Computed values

| compound | symmetry | method | atomic volume [A^3/atom] |
|---|---|---|---|
| In3SbO6 | #148 | r2SCAN | 14 |
| aluminum iridium oxide (AlIr2O6) | #58 | r2SCAN | 10 |
| Ba2OS | R-3m | r²SCAN+rVV10 | 26 |
| mercury beryllium iodide (HgBe5I12) | #5 | r2SCAN | 39 |
| YSbO4 | P-1 | r2SCAN | 12 |
| strontium neodymium fluoride (Sr3NdF9) | #99 | r2SCAN | 15 |
| platinum telluride (Pt8Te) | #139 | r²SCAN+rVV10 | 16 |
| LaYTi2O5S2 | #129 | r2SCAN | 16 |